Calculated properties

## ordered In₀.₂Ga₀.₈As (#44), -1% isotropic strain within the (001) plane
HSE06 results
calculated smallest direct gap: 0.792 eV
measured: In0.2Ga0.8As (alloy, F-43m): band gap = 1.13 eV (film, 300 K, direct, epitaxial single crystal on (100) GaAs, n = 1e17 to 1e18 cm-3, electroreflectance)

## Ca5Cl2Br8 (P4/n)
PBEsol results
calculated smallest direct gap: 4.346 eV